formula & space group & theory & incompressibility [GPa] \\
\hline
Ga2 K1 O6 Ru1 & Cmcm & r²SCAN+rVV10 & 68 \\
Ge4 Pt5 & I4/m & GGA-PBEsol & 124 \\
Ba2Hf3O8 & C2/m & r²SCAN & 112 \\
Cd2 Mg1 S4 Zn1 & I4̄ & r²SCAN+rVV10 & 66 \\
As3 Li1 Si3 & P6₃/m & r²SCAN+rVV10 & 24 \\
Ca1 N2 Zn2 & P3̄m1 & r²SCAN & 135 \\
Ba1 F5 Pb1 Rb1 & Cc & r²SCAN+U & 32 \\
FeW4(N3)23NF & P1 & r²SCAN+rVV10 & 13 \\